r²SCAN run on interstitial B at the Σ5 (310)[001] symmetric tilt grain boundary in fcc Cu, uniaxial tensile strain along the GB normal at 0 K with fixed transverse dimensions, one boron atom per 0.20 nm² of GB, bicrystal of 40 sites, 3.6 Å wide at its narrowest, 12 Å between GBs finished: average transverse stress at the maximum normal stress, tensile positive = 13.5 GPa, shear stress on the boundary plane at the peak normal stress = 0.0 GPa
rev-vdW-DF2 run on reaction SiO* → O* + Si* on Si-terminated Mo3Si(110) precovered with 17.7 Si per nm², A = 1.35 nm² (remark: this method missed its lab check on clean surfaces' barriers; the barrier may be too high, as the path starts above the reactants' lowest state; the search may have missed a lower arrangement of the layer) finished: transition-state energy relative to the gas-phase reactant = -1.82 eV, ΔΔE_TS (covered − clean, each vs. gas phase) = 0.15 eV